Computed values

Calculations on MgTiWO6 (space group P-31c) with r2SCAN shifted to the HSE06 gap yield a direct absorption onset at α = 1 μm⁻¹ of 4.53 eV, a theoretical blueshift of the absorption onset from the bandgap of 0.12 eV, a direct absorption onset at α = 10 μm⁻¹ of 4.62 eV, a direct absorption coefficient at 589 nm of 0.00 per μm and an ideal solar cell efficiency for a 0.5 μm thick absorber with direct absorption only of 0.0 %.

Calculations on strontium calcium copper fluoride (SrCa2CuF8) (space group P-1) with r2SCAN shifted to the HSE06 gap yield a direct absorption onset at α = 1 μm⁻¹ of 5.55 eV, a theoretical blueshift of the absorption onset from the bandgap of 0.14 eV, a direct absorption onset at α = 10 μm⁻¹ of 7.87 eV, a direct absorption coefficient at 589 nm of 0.00 per μm and an ideal solar cell efficiency for a 0.5 μm thick absorber with direct absorption only of 0.0 %.

Calculations on gold scandium oxide (AuScO2) (space group R-3m) with r2SCAN shifted to the HSE06 gap yield a direct absorption onset at α = 1 μm⁻¹ of 2.95 eV, a theoretical blueshift of the absorption onset from the bandgap of 0.00 eV, a direct absorption onset at α = 10 μm⁻¹ of 3.04 eV, a direct absorption coefficient at 589 nm of 0.00 per μm and an ideal solar cell efficiency for a 0.5 μm thick absorber with direct absorption only of 5.2 %.

Calculations on C7H14ClN10O6Pr (space group P-1) with r2SCAN+rVV10 shifted to the HSE06 gap (remark: 4f levels left out) yield a direct absorption onset at α = 1 μm⁻¹ of 5.34 eV, a theoretical blueshift of the absorption onset from the bandgap of 0.01 eV, a direct absorption onset at α = 10 μm⁻¹ of 5.44 eV, a direct absorption coefficient at 589 nm of 0.00 per μm and an ideal solar cell efficiency for a 0.5 μm thick absorber with direct absorption only of 0.0 %.

With r2SCAN+U shifted to the HSE06 gap, we obtain for zinc iron gallium oxide (ZnFeGaO4) (space group Imma) a direct absorption onset at α = 1 μm⁻¹ of 3.71 eV, a theoretical blueshift of the absorption onset from the bandgap of 0.66 eV, a direct absorption onset at α = 10 μm⁻¹ of 4.56 eV, a direct absorption coefficient at 589 nm of 0.00 per μm and an ideal solar cell efficiency for a 0.5 μm thick absorber with direct absorption only of 0.7 %.

With r2SCAN shifted to the HSE06 gap, we obtain for RaSr2(PO4)2 (space group R-3m) a direct absorption onset at α = 1 μm⁻¹ of 7.55 eV, a theoretical blueshift of the absorption onset from the bandgap of 0.54 eV, a direct absorption onset at α = 10 μm⁻¹ of 7.81 eV, a direct absorption coefficient at 589 nm of 0.00 per μm and an ideal solar cell efficiency for a 0.5 μm thick absorber with direct absorption only of 0.0 %.

With r2SCAN+U shifted to the HSE06 gap, we obtain for magnesium manganese gallium oxide (MgMnGaO4) (space group P4_122) a direct absorption onset at α = 1 μm⁻¹ of 3.32 eV, a theoretical blueshift of the absorption onset from the bandgap of 0.08 eV, a direct absorption onset at α = 10 μm⁻¹ of 5.09 eV, a direct absorption coefficient at 589 nm of 0.00 per μm and an ideal solar cell efficiency for a 0.5 μm thick absorber with direct absorption only of 0.9 %.

With r2SCAN shifted to the HSE06 gap, we obtain for B4CsK2O10P (space group P-1) a direct absorption onset at α = 1 μm⁻¹ of 7.52 eV, a theoretical blueshift of the absorption onset from the bandgap of 0.84 eV, a direct absorption onset at α = 10 μm⁻¹ of 8.20 eV, a direct absorption coefficient at 589 nm of 0.00 per μm and an ideal solar cell efficiency for a 0.5 μm thick absorber with direct absorption only of 0.0 %.

With r2SCAN+U shifted to the HSE06 gap, we obtain for Mn(VO)2(PO4)2·4H2O (space group I4/m) a direct absorption onset at α = 1 μm⁻¹ of 4.98 eV, a theoretical blueshift of the absorption onset from the bandgap of 1.20 eV, a direct absorption onset at α = 10 μm⁻¹ of 5.27 eV, a direct absorption coefficient at 589 nm of 0.00 per μm and an ideal solar cell efficiency for a 0.5 μm thick absorber with direct absorption only of 0.1 %.

Calculations on cobalt(II) tetrachloroaluminate (CoAl2Cl8) (space group C2/c) with r2SCAN+U+rVV10 shifted to the HSE06 gap yield a direct absorption onset at α = 1 μm⁻¹ of 4.52 eV, a theoretical blueshift of the absorption onset from the bandgap of 0.21 eV, a direct absorption onset at α = 10 μm⁻¹ of 5.32 eV, a direct absorption coefficient at 589 nm of 0.00 per μm and an ideal solar cell efficiency for a 0.5 μm thick absorber with direct absorption only of 0.0 %.

Calculations on LaO8S2Tl (space group R-3m) with r2SCAN shifted to the HSE06 gap yield a direct absorption onset at α = 1 μm⁻¹ of 6.87 eV, a theoretical blueshift of the absorption onset from the bandgap of 0.10 eV, a direct absorption onset at α = 10 μm⁻¹ of 7.13 eV, a direct absorption coefficient at 589 nm of 0.00 per μm and an ideal solar cell efficiency for a 0.5 μm thick absorber with direct absorption only of 0.0 %.

Calculations on LiPaTiO5 (space group C2/c) with r2SCAN shifted to the HSE06 gap yield a direct absorption onset at α = 1 μm⁻¹ of 5.41 eV, a theoretical blueshift of the absorption onset from the bandgap of 0.33 eV, a direct absorption onset at α = 10 μm⁻¹ of 5.71 eV, a direct absorption coefficient at 589 nm of 0.00 per μm and an ideal solar cell efficiency for a 0.5 μm thick absorber with direct absorption only of 0.0 %.

Calculations on C10H22CoN4O16P4 (space group P-1) with r2SCAN+U+rVV10 shifted to the HSE06 gap yield a direct absorption onset at α = 1 μm⁻¹ of 5.83 eV, a theoretical blueshift of the absorption onset from the bandgap of 0.75 eV, a direct absorption onset at α = 10 μm⁻¹ of 5.91 eV, a direct absorption coefficient at 589 nm of 0.00 per μm and an ideal solar cell efficiency for a 0.5 μm thick absorber with direct absorption only of 0.0 %.

Calculations on Cu3O16P4Pb3 (space group C2/c) with r2SCAN shifted to the HSE06 gap yield a direct absorption onset at α = 1 μm⁻¹ of 3.67 eV, a theoretical blueshift of the absorption onset from the bandgap of 0.04 eV, a direct absorption onset at α = 10 μm⁻¹ of 4.88 eV, a direct absorption coefficient at 589 nm of 0.00 per μm and an ideal solar cell efficiency for a 0.5 μm thick absorber with direct absorption only of 0.6 %.

With r2SCAN shifted to the HSE06 gap, we obtain for cadmium uranium tungsten oxide (Cd2UWO8) (space group Cmmm) a direct absorption onset at α = 1 μm⁻¹ of 3.74 eV, a theoretical blueshift of the absorption onset from the bandgap of 0.41 eV, a direct absorption onset at α = 10 μm⁻¹ of 4.19 eV, a direct absorption coefficient at 589 nm of 0.00 per μm and an ideal solar cell efficiency for a 0.5 μm thick absorber with direct absorption only of 0.6 %.

With r2SCAN shifted to the HSE06 gap with spin–orbit coupling, we obtain for rubidium uranium fluoride (Rb2UF8) (space group Imm2) a direct absorption onset at α = 1 μm⁻¹ of 4.10 eV, a theoretical blueshift of the absorption onset from the bandgap of 0.01 eV, a direct absorption onset at α = 10 μm⁻¹ of 4.54 eV, a direct absorption coefficient at 589 nm of 0.00 per μm and an ideal solar cell efficiency for a 0.5 μm thick absorber with direct absorption only of 0.0 %.